DFT results

| crystal | symmetry | case | functional | remark | result | experiment |
|---|---|---|---|---|---|---|
| Mo4S3Se2Te3 | Pm | - | PBE+D3(BJ) | - | volume per atom 20.5 A^3/atom | - |
| Li3RuNi3O8 | R-3m | - | PBE | - | volume per atom 9.6 A^3/atom | - |
| PbSnSSe | #160 | biaxially strained by -0.8% in the (0001) plane | PBEsol | - | E_strained − E_unstrained 0.911 meV/atom; mean in-plane normal stress in the tension-positive convention -0.647 GPa | - |
| CdBi₂ | #98 | - | PBEsol | - | volume per atom 33.3 A^3/atom | - |
| tetragonal zirconium(IV) oxide | - | biaxially strained by +2.4% in the (001) plane | GW (G0W0 from LDA) | - | calculated bandgap energy 5.17 eV | unstrained ZrO2 (tetragonal, P42/nmc): band gap 5.8 eV |
| InGaAl₂N₄ | #156 | - | revPBE | - | volume per atom 12.5 A^3/atom | - |
| magnesium germanium diarsenide | #33 | - | PBE | - | vt (polycrystal) 2.489 km/s; θD from the mean sound velocity 280.7 K | - |
| Sn₃O | #149 | - | PBEsol | - | volume per atom 22.3 A^3/atom | - |
| Hf₂ZrC₃ | #139 | - | PBE | - | DOS within ~0.2 eV of EF 0.137 states/eV per atom | - |
| HgMnTe₂ | #115 | biaxially strained by -1.5% in the (001) plane | PBE | - | a-axis length 4.501 Å; c 6.547 Å; density ρ 6.393 g/cm³; average nearest-neighbor distance 2.744 Å; shortest Te nearest-neighbour distance 2.703 Å; longest center-to-vertex distance in the Te coordination polyhedron 2.868 Å | - |
| lithium orthotitanate | #63 | +2.25% [001]/[010] shear strain | PBEsol | - | average nearest-neighbor distance 1.878 Å; shortest O nearest-neighbour distance 1.824 Å; longest center-to-vertex distance in the O coordination polyhedron 2.142 Å | - |
| TaAsI | #156 | - | PBE+D3(BJ) | - | DOS within ~0.2 eV of EF 0.686 states/eV per atom; avg. Fermi velocity vF 4.087 10⁵ m/s | - |
| K₂TaNbO₆ | #160 | biaxially strained by +4.5% in the (0001) plane | PW91 | - | average electron effective mass 1.57 m_0 | - |
| MgZnAl₄O₈ | #216 | - | MACE-MPA-0+D3(BJ) (machine-learned potential) | - | bulk modulus 204 GPa | - |
| Hf4Ti2CN5 | P-3m1 | - | PET-OMAD-S (machine-learned potential) | without LO-TO splitting | highest optical phonon frequency at Γ 705 cm^-1 | - |
| MgZnO₂ | #8 | biaxially strained by +1% in the (100) plane | rigid-ion Morse (force field) | - | E_strained − E_unstrained 0.924 meV/atom; mean in-plane normal stress in the tension-positive convention 1.249 GPa | - |